First-principles data

Ca4Ni3O10 (space group Pbca) | DFT (r2SCAN) | net magnetization 0.0 μ_B/atom
Os₄Re₄HfScHo₂ (space group P3m1, trigonal), (112̄2) slab | DFT (r2SCAN) | surface energy γ 2.6 J m-2
CuTa12Mo11O48 (space group Fmmm) | r²SCAN+U | V/N 12 Å³/atom
ZnCu₁₆NiGe₆ (space group Pm, monoclinic) | hybrid DFT (HSE06) | formation energy from the elements 0.0 eV per atom
RhSiAsP (space group P2₁, monoclinic), (001) slab | DFT (r2SCAN) | surface energy γ 1.1 J m-2
Ga₂MgTe₄ (space group I4̄, tetragonal), (101) slab | DFT (r2SCAN) (remark: may be polar) | surface energy γ 0.4 J m-2
BiY₂O₂ (space group I4/mmm, tetragonal), (105) slab | DFT (r2SCAN) | surface energy γ 1.0 J m-2
TiCu₂RaS₄ (space group Ama2, orthorhombic) | r²SCAN+rVV10 | bulk elastic modulus 47 GPa
MoBi₁₂Sb₁₁Te₃₅S (space group P1, triclinic) | hybrid DFT (HSE06) | computed energy band gap 0.6 eV
ZrP₂ (space group Pnma, orthorhombic) | DFT (r2SCAN) | bulk elastic modulus 131 GPa
GaS (space group C2/m, monoclinic) | r²SCAN+rVV10 | interlayer sliding barrier 1.17 meV/Å² | energy barrier for interlayer sliding at the more resistant gap if two exist 1.17 meV/Å²
AlGaN₂ (space group Pna2₁, orthorhombic), substitutional C on the N site | the study of a defect (r²SCAN+rVV10, against HSE06's band edges, with one trapped carrier's self-interaction removed) | E_f(defect) at EF = (EV + EC)/2 for the most favorable chemical potentials 2.44 eV
GaAl4P5 (space group P21) | the study of doping limits (r²SCAN, against HSE06's band edges) | p-type pinning level E_pin − E_VBM -0.39 eV | n-type dopability limit below the conduction-band minimum (CBM) -0.29 eV | higher of the two doping limits, each measured into the gap from its band edge -0.29 eV
Be₂Y₂SiO₇ (space group C2/c, monoclinic) | hybrid DFT (HSE06) | computed energy band gap 5.8 eV
RuBi₁₂O₂₀ (space group R3, rhombohedral) | DFT (r2SCAN) | G-modulus 27 GPa | tensile modulus 68 GPa
V₂₁Sc₆C₂₆ (space group Fm3̄m, cubic) | DFT (r2SCAN) | G-modulus 192 GPa | tensile modulus 466 GPa
Si39BC39As (space group P1) | DFT (r2SCAN) | G-modulus 199 GPa | tensile modulus 461 GPa
Al₂Mn₂Ni₅Cs₂O₁₄ (space group P1̄, triclinic) | r²SCAN+U+rVV10 | bulk elastic modulus 78 GPa
La₂₇As₂₆I (space group Pm3̄m, cubic), (110) slab | r²SCAN+rVV10 (remark: perhaps lowered by a distortion) | surface energy γ 0.9 J m-2
Ca₂Li₃PN₄ (space group C2/m, monoclinic) | DFT (r2SCAN) | V/N 11 Å³/atom
Ti₄Hf₁₅C₁₆As₄ (space group P3̄m1, trigonal) | r²SCAN+rVV10 | energy relative to competing phases 30 meV atom⁻¹ | total density of states (TDOS) at EF 0.23 per eV per atom
ScIn3S6 (space group R3) | DFT (r2SCAN) | formation energy from the elements -1.1 eV per atom
GaIn₃O₆ (space group Pmmn, orthorhombic) | hybrid DFT (HSE06) | computed Eg (direct) 2.81 eV | computed SOC-corrected band gap 2.71 eV
MoC (space group I4₁md, tetragonal) | DFT (LDA) | V/N 10 Å³/atom
LiSrLaTeO6 (space group Pc) | DFT (r2SCAN) | density ρ 6.02 g/cm³ | energy relative to competing phases -14 meV atom⁻¹ | E_coh 5.21 eV per atom
W₉UO₃₀ (space group P2/c, monoclinic) | hybrid DFT (HSE06) | computed energy band gap 1.1 eV
Cs2LiCuTeSe (space group P4/nmm) | a learned potential, on slabs that it relaxed and DFT didn't | Wulff-averaged surface energy from slabs optimized by a machine learning interatomic potential without DFT relaxation 0.23 J m-2 | Wulff area fraction of the main facet family from slabs relaxed with a machine-learning potential but not with DFT 44 % | equilibrium crystal shape (ECS) flatness (slabs relaxed by ML potential, not DFT) 1.84 | Wulff shape elongation (MLIP-relaxed slabs, no DFT relaxation) 1 | Wulff particle sphericity Ψ (surface slabs relaxed by a machine-learning force field, not DFT) 0.85
AgLa₄Na₃Te₈ (space group R3m, rhombohedral) | r²SCAN+rVV10 | computed energy band gap 1.6 eV
Ti₂HfCr₃In₂Tl₄Se₁₆ (space group C2, monoclinic) | DFT (r2SCAN) | density ρ 6.01 g/cm³ | energy relative to competing phases 39 meV atom⁻¹ | E_coh 3.74 eV per atom | total density of states (TDOS) at EF 0.27 per eV per atom
Cu₄AcBa (space group C2/m, monoclinic) | DFT (r2SCAN) | net magnetization 0.0 μ_B/atom
wurtzite MgTe | an optimally tuned hybrid (PBE-based) | tuned SR EXX fraction 43.1 % | spread of the WF selected for tuning 2.84 Å²
AgReTaTi (space group P4/nmm, tetragonal) | DFT (r2SCAN) | density ρ 13.18 g/cm³ | E_coh 5.86 eV per atom | total density of states (TDOS) at EF 0.772 per eV per atom